First-principles data

Compound	System	Functional	Remark	Shortest adsorbate–surface N–Hf distance [Å]	Minimum H-bond length, adsorbate N-H···F (H···acceptor distance) [Å]	Largest change in d(N–H) from the free to the adsorbed molecule [Å]
NH3 adsorbed on an amorphous HfO2 surface carrying 6.7 F per nm²	intact molecule, surface coverage 0.84 nm^-2	r²SCAN+rVV10	one small patch, and a learned potential made the glass; the surface is metastable, as it has a lower form; a bond of the surface opens	2.33	2.03	0.005